Simulation summary

r2SCAN meta-GGA run on amorphous InGaZnO4, O atom (bonded to 2 In and 2 Zn; 3.25 Å from the defect) at an O vacancy (charge 0; the missing O was bonded to 1 In, 1 Ga and 1 Zn; nearest metals Zn at 1.7 Å, Ga at 1.7 Å, In at 2.5 Å, Ga at 2.6 Å and In at 2.9 Å) (remark: such values missed their lab check; a learned potential made the glass; includes a lasting rearrangement of the glass) finished: ¹⁷O C_Q = 1.32 MHz, η_Q = 0.82